tephroite (Mn2O4Si) by r2SCAN+U+rVV10 -> energy of formation -2.5 eV per atom [measured: formation enthalpy -413.5 kcal/mol (tephroite, 298 K)]
Fe4Co5 in I4/mmm by DFT (PBEsol) -> energy of formation 0.0 eV per atom
Ac3Pt4Ga4 in Immm by DFT (r2SCAN) -> energy of formation -1.1 eV per atom
SiTi2 in P6_3/mmc by DFT (r2SCAN) -> energy of formation -0.7 eV per atom
Ga2LaPt in Cmcm by DFT (r2SCAN) -> energy of formation -1.0 eV per atom
Pd5PbSi in P4/mmm by DFT (r2SCAN) -> energy of formation -0.5 eV per atom
Ba3O26Si4Ta6 in P-62m by hybrid DFT (HSE06) -> energy of formation -3.1 eV per atom
Sb4Te7Zn in P-3m1 by vdW-DF3-opt2 -> energy of formation -0.1 eV per atom